Simulation summary

Within r2SCAN meta-GGA, ZrPd2RuSi4 (space group Pm, no. 6) is found to have an average nearest-neighbor distance at the 6-coordinate Ru site of 2.385 Å.